First-principles data

trigonal In1 Sn2 Te3 (P3̄m1) by G₀W₀@r2SCAN => inelastic lifetime τ of 2 eV electrons in the G0W0 approximation 13.4 fs, electron λ_inel (2 eV, G₀W₀) 12.9 nm, electron λ_inel (5 eV, G₀W₀) 2.51 nm, τ_h at 2 eV (G₀W₀) 9.8 fs, G0W0 hole inelastic mean free path at 2 eV 7.2 nm
tetragonal Hf1 Mg1 Pd1 (P4/nmm) by G₀W₀@r2SCAN => inelastic lifetime τ of 2 eV electrons in the G0W0 approximation 8.4 fs, electron λ_inel (2 eV, G₀W₀) 2.4 nm, electron λ_inel (5 eV, G₀W₀) 0.7 nm, τ_h at 2 eV (G₀W₀) 4.3 fs, G0W0 hole inelastic mean free path at 2 eV 2.4 nm
rhombohedral Au1 Pt3 (R3̄m) by G₀W₀@r2SCAN => inelastic lifetime τ of 2 eV electrons in the G0W0 approximation 6.2 fs, electron λ_inel (2 eV, G₀W₀) 8.5 nm, electron λ_inel (5 eV, G₀W₀) 2.67 nm, τ_h at 2 eV (G₀W₀) 2.5 fs, G0W0 hole inelastic mean free path at 2 eV 1.1 nm
orthorhombic Hf1 O1 Zr2 (Pnna) by G₀W₀@r2SCAN => inelastic lifetime τ of 2 eV electrons in the G0W0 approximation 5.2 fs, electron λ_inel (2 eV, G₀W₀) 1.3 nm, electron λ_inel (5 eV, G₀W₀) 0.3 nm, τ_h at 2 eV (G₀W₀) 3.4 fs, G0W0 hole inelastic mean free path at 2 eV 0.6 nm
monoclinic Al3 Co7 (C2/m) by G₀W₀@r2SCAN => inelastic lifetime τ of 2 eV electrons in the G0W0 approximation 3.2 fs, electron λ_inel (2 eV, G₀W₀) 1.76 nm, electron λ_inel (5 eV, G₀W₀) 1.0 nm, τ_h at 2 eV (G₀W₀) 4.6 fs, G0W0 hole inelastic mean free path at 2 eV 0.5 nm
CrB-type ScSi by G₀W₀@r2SCAN => inelastic lifetime τ of 2 eV electrons in the G0W0 approximation 6.1 fs, electron λ_inel (2 eV, G₀W₀) 2.6 nm, electron λ_inel (5 eV, G₀W₀) 0.5 nm, τ_h at 2 eV (G₀W₀) 7.9 fs, G0W0 hole inelastic mean free path at 2 eV 2.8 nm
cubic Be4 Re1 V1 (F4̄3m) by G₀W₀@r2SCAN => inelastic lifetime τ of 2 eV electrons in the G0W0 approximation 7.2 fs, electron λ_inel (2 eV, G₀W₀) 3.0 nm, electron λ_inel (5 eV, G₀W₀) 1.1 nm, τ_h at 2 eV (G₀W₀) 11.2 fs, G0W0 hole inelastic mean free path at 2 eV 2.7 nm
tetragonal Al1 Fe5 Si4 (P4/mmm) by G₀W₀@r2SCAN => inelastic lifetime τ of 2 eV electrons in the G0W0 approximation 8.5 fs, electron λ_inel (2 eV, G₀W₀) 4.2 nm, electron λ_inel (5 eV, G₀W₀) 1.83 nm, τ_h at 2 eV (G₀W₀) 5.9 fs, G0W0 hole inelastic mean free path at 2 eV 0.9 nm
Y4CN (C2/m), start: r²SCAN by G₀W₀@r2SCAN => inelastic lifetime τ of 2 eV electrons in the G0W0 approximation 2.4 fs, electron λ_inel (2 eV, G₀W₀) 1.1 nm, τ_h at 2 eV (G₀W₀) 4.4 fs, G0W0 hole inelastic mean free path at 2 eV 0.7 nm, electron λ_inel (5 eV, G₀W₀) 0.4 nm
Sc2Pd3Ga (P-3m1) by G₀W₀@r2SCAN => inelastic lifetime τ of 2 eV electrons in the G0W0 approximation 5.5 fs, electron λ_inel (2 eV, G₀W₀) 0.93 nm, electron λ_inel (5 eV, G₀W₀) 0.5 nm, τ_h at 2 eV (G₀W₀) 5.4 fs, G0W0 hole inelastic mean free path at 2 eV 2.3 nm
tetragonal Au2 Sn1 Sr2 (P4/mbm), start: r²SCAN by G₀W₀@r2SCAN => inelastic lifetime τ of 2 eV electrons in the G0W0 approximation 4.7 fs, electron λ_inel (2 eV, G₀W₀) 1.9 nm, τ_h at 2 eV (G₀W₀) 3.6 fs, G0W0 hole inelastic mean free path at 2 eV 2.1 nm, electron λ_inel (5 eV, G₀W₀) 0.82 nm
orthorhombic Ge1 Si1 Zr1 (Cmcm) by G₀W₀@r2SCAN => inelastic lifetime τ of 2 eV electrons in the G0W0 approximation 13.9 fs, electron λ_inel (2 eV, G₀W₀) 6.2 nm, electron λ_inel (5 eV, G₀W₀) 1.3 nm, τ_h at 2 eV (G₀W₀) 16.1 fs, G0W0 hole inelastic mean free path at 2 eV 7.6 nm
cubic In3 Mg1 Sr4 (Im3̄m), start: r²SCAN by G₀W₀@r2SCAN => inelastic lifetime τ of 2 eV electrons in the G0W0 approximation 6.6 fs, electron λ_inel (2 eV, G₀W₀) 2.8 nm, τ_h at 2 eV (G₀W₀) 2.2 fs, G0W0 hole inelastic mean free path at 2 eV 1.3 nm, electron λ_inel (5 eV, G₀W₀) 0.8 nm
cubic C4 Hf3 Ti1 (Pm3̄m) by G₀W₀@r2SCAN => inelastic lifetime τ of 2 eV electrons in the G0W0 approximation 16.1 fs, electron λ_inel (2 eV, G₀W₀) 8.1 nm, electron λ_inel (5 eV, G₀W₀) 1.6 nm, τ_h at 2 eV (G₀W₀) 14.8 fs, G0W0 hole inelastic mean free path at 2 eV 8.3 nm
orthorhombic Pt2 Ta1 (Cmcm) by G₀W₀@r2SCAN => inelastic lifetime τ of 2 eV electrons in the G0W0 approximation 9.8 fs, electron λ_inel (2 eV, G₀W₀) 3.6 nm, electron λ_inel (5 eV, G₀W₀) 1.59 nm, τ_h at 2 eV (G₀W₀) 9.2 fs, G0W0 hole inelastic mean free path at 2 eV 2.3 nm
Hf3B4 (Immm) by G₀W₀@r2SCAN => inelastic lifetime τ of 2 eV electrons in the G0W0 approximation 10.8 fs, electron λ_inel (2 eV, G₀W₀) 7.6 nm, electron λ_inel (5 eV, G₀W₀) 1.87 nm, τ_h at 2 eV (G₀W₀) 7.9 fs, G0W0 hole inelastic mean free path at 2 eV 2.3 nm